* CdZnGe₂Bi₄ in I4̄, (001) biaxial strain, ε = -4.5%: rMS-RPBEl N(E) within ~0.2 eV of E_F 0.140 states/eV per atom
* aluminum orthophosphate in P2/c: r²SCAN density 4.268 g/cm³, average nearest-neighbor distance 1.695 angstrom, lattice parameter a 4.172 angstrom, b lattice parameter 5.071 angstrom, unit-cell edge length c 4.492 angstrom, angle between the a and c axes of the conventional cell 93.02 °; vs experiment: AlPO4 (berlinite (α-quartz type), P3121): density 2.618 g/cm³ (298 K, X-ray diffraction)
* NaAg3TiSe4 in P-43m: SCAN volume per atom 26.5 Å³ per atom
* AuCu₂AsSe₄ in I4̄2m: GGA-PBEsol N(E) within ~0.4 eV of E_F 0.379 states/eV per atom, isotropic shear modulus μ (Hill approximation) 19.72 GPa, isotropic Young's modulus in the Voigt–Reuss–Hill (VRH) scheme 54.11 GPa, elastic modulus C11 89.31 GPa, elastic modulus C12 65.94 GPa, elastic modulus C13 61.07 GPa
* Ba3Lu4O9 in R3, +2.4% biaxial strain in the (10-10) plane, other dimensions held: GGA-PBEsol (remark: without LO-TO splitting) top zone-centre optical mode 628 cm^-1
* titania in Pmn2₁, lattice parameters set to HfO₂ values: r2SCAN+rVV10 calculated bandgap 2.20 eV; vs experiment: unstrained TiO2 (tetragonal): band gap 3.05 eV
* TiPtAl5 in P4/mmm: PBEsol+DMFT largest persistent d-electron local moment in the paramagnet 0.240 Bohr magnetons, largest instantaneous d-shell moment m_inst 1.671 Bohr magnetons, quasi-particle mass in units of the bare band mass 1.128
* AlHg₂CuSe₃S in Cm: GGA-PBEsol volume per atom 23.9 Å³ per atom